DFT results

Calculations on intact adsorbed SiBr4 on hydroxylated monoclinic HfO2(-111) surface (2.3 terminal OH/nm², 2.3 bridging OH/nm²) (surface coverage 0.76 nm⁻²) with r2SCAN on r2SCAN+rVV10 geometries (remark: partly dissociated, with a bond stretched by over 18%; at best metastable, as a reacted form is lower) yield a shift of the vacuum level by the adsorbate (relative to the adsorbate-free surface) of 0.56 eV.

Calculations on reacted TaCl5 (split into Cl4Ta (on F, O and Zn) and Cl (on Zn)) on fluorinated wurtzite ZnO(10-10), with 11.9 F per nm² (coverage 0.75 per nm²) with r2SCAN on r2SCAN+rVV10 geometries (remark: the surface is metastable, as it has a lower form; other products may be lower) yield a shift of the vacuum level by the adsorbate (relative to the adsorbate-free surface) of -0.38 eV.

Calculations on intact adsorbed Hf(NEtMe)4 on Si3N4(0001) (β phase, NH2: 6.0 nm⁻², NH: 6.0 nm⁻²) (surface coverage 0.67 nm⁻²) with r2SCAN on r2SCAN+rVV10 geometries yield a shift of the vacuum level by the adsorbate (relative to the adsorbate-free surface) of -0.10 eV.

With r2SCAN on r2SCAN+rVV10 geometries, we obtain for the adsorbed product of the step O-VOCl2* + H → O-VOCl* + HCl (earlier: VOCl3 binds at O-H and loses Cl as HCl) on (101)-oriented α-cristobalite SiO2 with a single-silanol surface concentration of 4.9 × 10¹⁴ cm⁻² (surface coverage 0.61 nm⁻²) (remark: the product may have lower forms) a shift of the vacuum level by the adsorbate (relative to the adsorbate-free surface) of 0.40 eV.

With r2SCAN on r2SCAN+rVV10 geometries, we obtain for intact adsorbed O3 on clean anatase TiO2(101) (surface coverage 0.86 nm⁻²) a shift of the vacuum level by the adsorbate (relative to the adsorbate-free surface) of -0.14 eV.

Calculations on the adsorbed product of the step OH* + aniline → NHPh* + H2O on hexagonal La2O3(0001) hydroxylated to 10.0 OH groups/nm² (surface coverage 0.83 nm⁻²) with r2SCAN on r2SCAN+rVV10 geometries (remark: one of several forms of this termination; the surface is metastable, as it has a lower form; the product may have lower forms) yield a shift of the vacuum level by the adsorbate (relative to the adsorbate-free surface) of 0.39 eV.

Calculations on the adsorbed product of the step AlMe3 → AlMe2* + Me* on bare (100)-oriented germanium surface with asymmetric dimers in a primitive (2×2) pattern (surface coverage 0.78 nm⁻²) with r2SCAN on r2SCAN+rVV10 geometries (remark: the product may have lower forms) yield a shift of the vacuum level by the adsorbate (relative to the adsorbate-free surface) of -0.12 eV.

Calculations on intact adsorbed hexafluorobutadiene on bare GaN(10-10) (coverage 1.01 per nm²) with r2SCAN on r2SCAN+rVV10 geometries yield a shift of the vacuum level by the adsorbate (relative to the adsorbate-free surface) of 1.24 eV.